formula; space group; functional; result
YMg3P3; P63/mmc; r2SCAN; "closest Mg–P contact distance 2.41 Å; closest Y–P contact distance 2.90 Å"
LaIr3Si7; R-3c; r2SCAN; "closest Ir–Si contact distance 2.44 Å; closest La–Ir contact distance 3.12 Å"
V2Ni3Ir4; C2/m; r2SCAN; "nearest-neighbour spacing d(Ni–Ni) 2.55 Å; nearest-neighbour spacing d(Ir–Ir) 2.56 Å; closest Ni–Ir contact distance 2.56 Å; closest V–Ir contact distance 2.57 Å"
Ti5CuZn4; Pmma; r2SCAN; "closest Ti–Cu contact distance 2.65 Å; closest Ti–Zn contact distance 2.73 Å"
K3Tl3CoO8; R-3m; r2SCAN; "closest Co–O contact distance 1.92 Å; closest Tl–O contact distance 2.26 Å; closest K–O contact distance 2.67 Å"
Pa3IBr7; P3m1; r2SCAN+rVV10; "closest Pa–Br contact distance 2.86 Å; closest Pa–I contact distance 3.15 Å"
Pt2CuAg; R3m; r2SCAN; "closest Pt–Cu contact distance 2.62 Å; nearest-neighbour spacing d(Ag–Ag) 2.76 Å"
NaEu2O3; Immm; r2SCAN; "closest Eu–O contact distance 2.41 Å; closest Na–O contact distance 2.41 Å"
Mg5Al2; C2/m; r2SCAN; "nearest-neighbour spacing d(Al–Al) 2.97 Å; nearest-neighbour spacing d(Mg–Mg) 2.99 Å"
Sr2Pt9Al16; Immm; r2SCAN; "closest Pt–Al contact distance 2.50 Å; closest Sr–Al contact distance 3.34 Å"
Ta6NbGa; Pm-3; r2SCAN; "nearest-neighbour spacing d(Ta–Ta) 2.59 Å; closest Ta–Nb contact distance 2.91 Å; closest Ta–Ga contact distance 2.92 Å"
Yb2In; Pnma; r2SCAN; closest Yb–In contact distance 3.15 Å
RbMnScSe3; Cmcm; r2SCAN+rVV10; "closest Mn–Se contact distance 2.45 Å; closest Sc–Se contact distance 2.75 Å; closest Rb–Se contact distance 3.42 Å"
Na3Ca3GaSb4; P63mc; r2SCAN+rVV10; "closest Ga–Sb contact distance 2.65 Å; closest Na–Sb contact distance 3.00 Å; closest Ca–Sb contact distance 3.23 Å"
CsLiTl2Cl8; R32; r2SCAN+rVV10; "closest Tl–Cl contact distance 2.45 Å; closest Li–Cl contact distance 2.66 Å; closest Cs–Cl contact distance 3.71 Å"
Sr3Au2Ga9; Immm; r2SCAN; "nearest-neighbour spacing d(Ga–Ga) 2.62 Å; closest Au–Ga contact distance 2.64 Å; closest Sr–Ga contact distance 3.22 Å"
cubic double perovskite Ba2GdRuO6; -; r2SCAN; "closest Ru–O contact distance 1.95 Å; closest Gd–O contact distance 2.25 Å; closest Ba–O contact distance 2.98 Å"
K2CuBr2Cl2; Cmmm; r2SCAN+rVV10; "closest Cu–Cl contact distance 2.26 Å; closest Cu–Br contact distance 2.44 Å; closest K–Cl contact distance 3.19 Å"
VCo5Pt6; Immm; r2SCAN; "closest Co–Pt contact distance 2.65 Å; closest V–Pt contact distance 2.65 Å; nearest-neighbour spacing d(Co–Co) 2.66 Å"
LiLaSb2; P4/nmm; r2SCAN+rVV10; "closest Li–Sb contact distance 2.80 Å; nearest-neighbour spacing d(Sb–Sb) 3.08 Å; closest La–Sb contact distance 3.29 Å"
Rb2CaPaS4; P2/m; r2SCAN+rVV10; "closest Pa–S contact distance 2.71 Å; closest Ca–S contact distance 2.86 Å; closest Rb–S contact distance 3.26 Å"
C6H8AuCl5N4; C2/c; r2SCAN+rVV10; "closest N–H contact distance 1.03 Å; closest C–H contact distance 1.08 Å; nearest-neighbour spacing d(C–C) 1.39 Å; closest H–Cl contact distance 2.10 Å; closest Au–Cl contact distance 2.31 Å"
RuRhPd; P4/nmm; r2SCAN; "closest Ru–Rh contact distance 2.65 Å; nearest-neighbour spacing d(Pd–Pd) 2.69 Å"
AmSeS; P21/c; r2SCAN; "nearest-neighbour spacing d(Se–Se) 2.56 Å; closest Am–S contact distance 2.83 Å"